DFT results

We ran HSE06 on r2SCAN geometries on an O atom (bonded to 3 In; to 4 In without the defect; 2.33 Å from the defect) at an O vacancy (charge +2; the missing O was bonded to 4 In; nearest metals In at 2.2 Å, In at 2.2 Å, In at 2.4 Å, In at 2.4 Å and In at 3.0 Å) in amorphous indium zinc oxide with an atomic In:Zn ratio of 5:1 (remark: such values missed their lab check; a learned potential made the glass) and found that its quadrupole coupling C_Q of ¹⁷O is 2.97 MHz.

We ran LAK on r2SCAN geometries on an O atom (bonded to 2 Ga and 2 Zn; 3.68 Å from the defect) at interstitial H (charge -1; as a hydroxyl; nearest metals Ga at 2.3 Å, Zn at 2.4 Å, Ga at 2.5 Å, Ga at 2.5 Å and Zn at 2.7 Å) in amorphous gallium zinc oxide with an atomic Ga:Zn ratio of 2:1 (remark: such values missed their lab check; a learned potential made the glass; metals trap two of the electrons; includes a lasting rearrangement of the glass) and found that its quadrupole coupling C_Q of ¹⁷O is 2.78 MHz.

When an O atom (bonded to 3 Ga; 3.30 Å from the defect) at interstitial H (charge +1; as a hydroxyl; nearest metals Ga at 2.3 Å, Ga at 2.4 Å, Ga at 2.6 Å, Zn at 2.6 Å and Ga at 3.1 Å) in amorphous gallium zinc oxide with an atomic Ga:Zn ratio of 5:1 is calculated with LAK on r2SCAN geometries (remark: such values missed their lab check; a learned potential made the glass), the quadrupole coupling C_Q of ¹⁷O is 5.15 MHz.

When an O atom (bonded to 1 In and 2 Ga; 2.79 Å from the defect) at interstitial H (charge -1; as H on metal; nearest metals Ga at 1.7 Å, In at 1.9 Å, Ga at 3.1 Å, Ga at 3.2 Å and In at 3.2 Å) in amorphous indium gallium oxide with an atomic In:Ga ratio of 1:2 is calculated with r2SCAN (remark: such values missed their lab check; a learned potential made the glass; usually not the lowest form at this charge; includes a lasting rearrangement of the glass), the quadrupole coupling C_Q of ¹⁷O is 5.66 MHz and the field-gradient asymmetry η is 0.15.

When an O atom (bonded to 3 Ga; to 3 Ga and 1 Zn without the defect; 3.39 Å from the defect) at interstitial H (charge -1; as a hydroxyl; nearest metals In at 2.6 Å, Ga at 2.6 Å, In at 2.7 Å, Ga at 2.8 Å and In at 2.8 Å) in amorphous In-Ga-Zn oxide (In:Ga:Zn = 2:3:1) is calculated with LAK on r2SCAN geometries (remark: such values missed their lab check; a learned potential made the glass; metals trap two of the electrons, and in HSE06 such forms are almost never as stable as charge +1; includes a lasting rearrangement of the glass), the quadrupole coupling C_Q of ¹⁷O is 4.46 MHz.

When an O atom (bonded to 2 In and 2 Zn at 1.92 to 2.20 Å) in amorphous InGaZnO_x (In/Ga/Zn molar ratio 1/1/4) (defect-free, quenched sample 6) is calculated with r2SCAN (remark: such values missed their lab check; a learned potential made the glass), the quadrupole coupling C_Q of ¹⁷O is 1.22 MHz and the field-gradient asymmetry η is 0.12.

When an O atom (neighbours Ga at 2.00 Å (which has 5 O), In at 2.03 Å (5 O), In at 2.22 Å (6 O); 2.71 Å from the defect) at an O vacancy (charge 0; the missing O was bonded to 2 In and 1 Ga; nearest metals In at 1.7 Å, Ga at 1.9 Å, In at 2.4 Å, In at 3.4 Å and In at 3.4 Å) in amorphous In-Ga oxide (In:Ga = 2:1) is calculated with r2SCAN (remark: such values missed their lab check; a learned potential made the glass; it may ionize in a larger cell), the quadrupole coupling C_Q of ¹⁷O is 5.29 MHz and the field-gradient asymmetry η is 0.17.

We ran r2SCAN on an O atom (bonded to 1 In and 3 Zn; 3.63 Å from the defect) at an O vacancy (charge +2; the missing O was bonded to 2 In and 1 Zn; nearest metals Zn at 1.5 Å, In at 2.1 Å, Zn at 2.7 Å, In at 2.9 Å and Zn at 3.1 Å) in amorphous indium zinc oxide with an atomic In:Zn ratio of 2:1 (remark: such values missed their lab check; a learned potential made the glass) and found that its quadrupole coupling C_Q of ¹⁷O is -2.19 MHz and its field-gradient asymmetry η is 0.79.

We ran HSE06 on r2SCAN geometries on an O atom (bonded to 4 Zn; 3.41 Å from the defect) at an O vacancy holding one H (charge +1; as H on metal; the missing O was bonded to 2 In and 2 Zn; nearest metals Zn at 2.0 Å, In at 2.3 Å, In at 2.3 Å, Zn at 3.0 Å and Zn at 3.1 Å) in amorphous InGaZnO_x (In/Ga/Zn molar ratio 2/1/3) (remark: such values missed their lab check; a learned potential made the glass) and found that its quadrupole coupling C_Q of ¹⁷O is 2.41 MHz.

We ran LAK on r2SCAN geometries on an O atom (bonded to 2 In and 2 Zn; 3.70 Å from the defect) at an O vacancy (charge +2; the missing O was bonded to 1 In and 2 Zn; nearest metals Zn at 2.0 Å, In at 2.2 Å, Zn at 2.4 Å, Ga at 2.7 Å and Ga at 2.7 Å) in amorphous InGaZnO4 (remark: such values missed their lab check; a learned potential made the glass) and found that its quadrupole coupling C_Q of ¹⁷O is 3.81 MHz.

When an O atom (bonded to 1 Ga and 3 Zn; 2.74 Å from the defect) at an O vacancy holding one H (charge +1; as H on metal; the missing O was bonded to 4 Zn; nearest metals Zn at 1.9 Å, Zn at 2.0 Å, Zn at 2.0 Å, Zn at 2.4 Å and Zn at 3.1 Å) in amorphous gallium zinc oxide with an atomic Ga:Zn ratio of 1:5 is calculated with HSE06 on r2SCAN geometries (remark: such values missed their lab check; a learned potential made the glass; the sign means little, as η is near 1), the quadrupole coupling C_Q of ¹⁷O is -2.22 MHz.

When an O atom (bonded to 2 Ga and 1 Zn at 1.85 to 2.02 Å) in amorphous gallium zinc oxide with an atomic Ga:Zn ratio of 1:2 (defect-free, quenched sample 6) is calculated with HSE06 on r2SCAN geometries (remark: such values missed their lab check; a learned potential made the glass), the quadrupole coupling C_Q of ¹⁷O is 5.27 MHz.

We ran LAK on r2SCAN geometries on an O atom (bonded to 2 Ga; 3.24 Å from the defect) at an O vacancy holding one H (charge -1; as H on metal; the missing O was bonded to 1 In and 2 Ga; nearest metals Ga at 1.3 Å, Ga at 1.8 Å, In at 2.4 Å, Ga at 3.1 Å and Ga at 3.6 Å) in amorphous indium gallium oxide with an atomic In:Ga ratio of 1:5 (remark: such values missed their lab check; a learned potential made the glass; the structure isn't a minimum in HSE06; it may ionize in a larger cell; metals trap two of the electrons, and in HSE06 such forms are almost never as stable as charge +1) and found that its quadrupole coupling C_Q of ¹⁷O is -4.98 MHz.

We ran LAK on r2SCAN geometries on an O atom (bonded to 2 In and 2 Zn; 2.77 Å from the defect) at an O vacancy with one H 2.2 Å away (charge -1; as H on metal; the missing O was bonded to 2 In and 1 Zn; the metals nearest to the vacant site are In at 1.6 Å, In at 1.8 Å, Zn at 2.3 Å, In at 3.2 Å and In at 3.3 Å) in amorphous indium zinc oxide with an atomic In:Zn ratio of 1:1 (remark: such values missed their lab check; a learned potential made the glass; the structure isn't a minimum in HSE06; it may ionize in a larger cell; metals trap two of the electrons, and in HSE06 such forms are almost never as stable as charge +1) and found that its quadrupole coupling C_Q of ¹⁷O is 2.61 MHz.

We ran HSE06 on r2SCAN geometries on an O atom (bonded to 4 In at 2.13 to 2.32 Å) in amorphous InGaZnO_x (In/Ga/Zn molar ratio 10/1/1) (defect-free, quenched sample 5) (remark: such values missed their lab check; a learned potential made the glass) and found that its quadrupole coupling C_Q of ¹⁷O is -0.93 MHz.

When an O atom (bonded to 4 In; 3.85 Å from the defect) at interstitial H (charge +1; as a hydroxyl; nearest metals In at 2.5 Å, In at 2.6 Å, Zn at 2.6 Å, In at 2.7 Å and Zn at 2.7 Å) in amorphous InGaZnO_x (In/Ga/Zn molar ratio 5/1/3) is calculated with r2SCAN (remark: such values missed their lab check; a learned potential made the glass), the quadrupole coupling C_Q of ¹⁷O is 1.91 MHz and the field-gradient asymmetry η is 0.56.

We ran r2SCAN on an O atom (bonded to 2 In and 2 Zn; 3.60 Å from the defect) at interstitial H (charge +1; as a hydroxyl; nearest metals Zn at 2.4 Å, Zn at 2.4 Å, Zn at 2.5 Å, Zn at 2.6 Å and In at 2.8 Å) in amorphous indium zinc oxide with an atomic In:Zn ratio of 1:2 (remark: such values missed their lab check; a learned potential made the glass) and found that its quadrupole coupling C_Q of ¹⁷O is -1.78 MHz and its field-gradient asymmetry η is 0.57.

When an O atom (bonded to 3 Ga; 3.71 Å from the defect) at an O vacancy holding one H (charge -1; as H on metal; the missing O was bonded to 2 Ga and 1 Zn; nearest metals Ga at 1.3 Å, Ga at 1.7 Å, Zn at 2.1 Å, Ga at 3.0 Å and Ga at 3.5 Å) in amorphous InGaZnO_x (In/Ga/Zn molar ratio 1/4/1) is calculated with r2SCAN (remark: such values missed their lab check; a learned potential made the glass; metals trap two of the electrons, and in HSE06 such forms are almost never as stable as charge +1), the quadrupole coupling C_Q of ¹⁷O is 5.20 MHz and the field-gradient asymmetry η is 0.44.

When an O atom (bonded to 4 In and 1 Zn; 3.10 Å from the defect) at an O vacancy (charge 0; the missing O was bonded to 4 In; nearest metals In at 1.9 Å, In at 2.2 Å, In at 2.3 Å, In at 2.7 Å and In at 3.9 Å) in amorphous In-Ga-Zn oxide (In:Ga:Zn = 4:1:1) is calculated with HSE06 on r2SCAN geometries (remark: such values missed their lab check; a learned potential made the glass), the quadrupole coupling C_Q of ¹⁷O is -1.09 MHz.

When an O atom (bonded to 1 Ga and 2 Zn; 2.61 Å from the defect) at an O vacancy with one H 2.8 Å away (charge -1; as H on metal; the missing O was bonded to 2 Ga and 1 Zn; the metals nearest to the vacant site are Ga at 1.5 Å, Zn at 1.9 Å, Ga at 2.1 Å, Zn at 3.3 Å and Ga at 3.4 Å) in amorphous gallium zinc oxide with an atomic Ga:Zn ratio of 1:1 is calculated with r2SCAN (remark: such values missed their lab check; a learned potential made the glass; metals trap two of the electrons), the quadrupole coupling C_Q of ¹⁷O is 4.67 MHz and the field-gradient asymmetry η is 0.62.

We ran HSE06 on r2SCAN geometries on an O atom (bonded to 2 Ga and 1 Zn; 2.78 Å from the defect) at an O vacancy holding one H (charge +1; as H on metal; the missing O was bonded to 1 In and 2 Ga; nearest metals Ga at 1.7 Å, In at 2.7 Å, Ga at 2.9 Å, Ga at 3.0 Å and Zn at 3.1 Å) in amorphous In-Ga-Zn oxide (In:Ga:Zn = 1:2:1) (remark: such values missed their lab check; a learned potential made the glass) and found that its quadrupole coupling C_Q of ¹⁷O is 4.14 MHz.

When an O atom (bonded to 2 In and 1 Ga; 3.29 Å from the defect) at an O vacancy with one H 2.1 Å away (charge -1; as H on metal; the missing O was bonded to 2 In and 1 Ga; the metals nearest to the vacant site are Ga at 1.6 Å, In at 2.0 Å, In at 2.2 Å, In at 3.7 Å and Ga at 3.7 Å) in amorphous indium gallium oxide with an atomic In:Ga ratio of 1:1 is calculated with HSE06 on r2SCAN geometries (remark: such values missed their lab check; a learned potential made the glass; it may ionize in a larger cell; metals trap two of the electrons, and in HSE06 such forms are almost never as stable as charge +1), the quadrupole coupling C_Q of ¹⁷O is 3.89 MHz.

We ran r2SCAN on an O atom (bonded to 1 Ga and 2 Zn; 3.35 Å from the defect) at an O vacancy holding one H (charge +1; as H on metal; the missing O was bonded to 4 Zn; nearest metals Zn at 2.0 Å, Zn at 2.0 Å, Zn at 2.9 Å, Zn at 2.9 Å and Zn at 3.3 Å) in amorphous InGaZnO_x (In/Ga/Zn molar ratio 1/3/6) (remark: such values missed their lab check; a learned potential made the glass; the sign means little, as η is near 1) and found that its quadrupole coupling C_Q of ¹⁷O is 2.50 MHz and its field-gradient asymmetry η is 0.99.

When an O atom (bonded to 4 In; 2.76 Å from the defect) at interstitial H (charge -1; as a hydroxyl; nearest metals In at 2.4 Å, In at 2.5 Å, In at 2.7 Å, In at 2.9 Å and In at 2.9 Å) in amorphous In2O3 is calculated with HSE06 on r2SCAN geometries (remark: such values missed their lab check; a learned potential made the glass; it may ionize in a larger cell; metals trap two of the electrons, and in HSE06 such forms are almost never as stable as charge +1; includes a lasting rearrangement of the glass), the quadrupole coupling C_Q of ¹⁷O is -1.44 MHz.

We ran r2SCAN on an O atom (bonded to 3 Ga; 2.61 Å from the defect) at an O vacancy holding two H (charge +2; as one H on metal and a hydroxyl; the missing O was bonded to 3 Ga; nearest metals Ga at 1.7 Å, Ga at 2.1 Å, Ga at 2.9 Å, Ga at 3.3 Å and Ga at 3.4 Å) in amorphous Ga2O3 (remark: such values missed their lab check; a learned potential made the glass) and found that its quadrupole coupling C_Q of ¹⁷O is 5.68 MHz and its field-gradient asymmetry η is 0.46.

We ran LAK on r2SCAN geometries on an O atom (bonded to 4 Zn; 2.85 Å from the defect) at two interstitial H from a split H2 (charge 0; as one H on metal and a hydroxyl; the metals nearest to either H are Zn at 1.7 Å, Zn at 1.8 Å, In at 2.7 Å, Zn at 2.7 Å and Zn at 2.7 Å) in amorphous In-Ga-Zn oxide (In:Ga:Zn = 5:1:6) (remark: such values missed their lab check; a learned potential made the glass) and found that its quadrupole coupling C_Q of ¹⁷O is 1.83 MHz.

When an O atom (bonded to 1 In and 3 Zn at 1.98 to 2.33 Å) in amorphous In-Zn oxide (In:Zn = 1:3) (defect-free, quenched sample 5) is calculated with r2SCAN (remark: such values missed their lab check; a learned potential made the glass), the quadrupole coupling C_Q of ¹⁷O is 2.70 MHz and the field-gradient asymmetry η is 0.10.

We ran r2SCAN on an O atom (bonded to 1 In and 3 Zn at 1.98 to 2.15 Å) in amorphous indium zinc oxide with an atomic In:Zn ratio of 1:5 (defect-free, quenched sample 3) (remark: such values missed their lab check; a learned potential made the glass) and found that its quadrupole coupling C_Q of ¹⁷O is 2.46 MHz and its field-gradient asymmetry η is 0.26.